r2SCAN meta-GGA predicts that interstitial H near the interface of amorphous ZrO2 on amorphous SiO2 (0.8 Å into the amorphous SiO2 from interface 1, bonded to 1 O at charge +1, bonded to 1 Zr at charge -1) (remark: one site in one model; a metastable level in HSE06; includes a wider rearrangement of the stack; the H stays a proton, with its electrons on the stack's own atoms; not converged with the cell's size; the same calculation in HSE06 missed its lab check) has an E_t − E_v (0/-1), a-ZrO₂ of 1.94 eV. HSE06 hybrid DFT predicts that oxygen vacancy near the a-ZrO₂/a-Al₂O₃ interface (site in the amorphous Al₂O₃ film, 3.0 Å off interface 1, CN = 3 (Al)) (remark: one site in one model; a metastable level; the glass itself may hold the carrier; not converged with the cell's size; a lower structure may be missing; this method missed its lab check) has an E_t − E_v (+2/+1), a-ZrO₂ of 4.79 eV, an E_CBM(a-ZrO₂) − ε(+2/+1) of 0.27 eV, an E_t − E_v (+2/+1), a-Al₂O₃ of 4.74 eV and an E_CBM(a-Al₂O₃) − ε(+2/+1) of 0.70 eV.